Within DFT (LDA), Ag₃Cu₂NiIn₂ in Amm2, no. 38 is found to have a density of electronic states g(E) within roughly 0.2 eV on either side of the Fermi level of 0.365 states/eV per atom.
IrPt₂NiSi₄ in Pm, no. 6 (under biaxial strain of +1.5% in the (100) plane, other dimensions fixed) was studied in DFT-PBE, where its density of electronic states g(E) within roughly 0.2 eV on either side of the Fermi level equals 0.277 states/eV per atom, its strain energy per atom equals 7.979 meV atom⁻¹ and its mean in-plane normal stress in the tension-positive convention equals 5.790 GPa.
NbMoN2 in P-3m1 (-1% biaxial strain in the (10-10) plane) was studied in DFT-PBE, where its density of electronic states g(E) within roughly 0.2 eV on either side of the Fermi level equals 0.380 states/eV per atom and its average vF equals 6.127 10⁵ m/s.
Within GFN1-xTB (tight binding), SbB3N4 in Pmm2 (on the lattice of AlB3N4) (remark: doubtful: it relaxed to a cell whose proportions differ from the given one's by over 8%) is found to have a density of electronic states g(E) within roughly 0.2 eV on either side of the Fermi level of 0.459 states/eV per atom.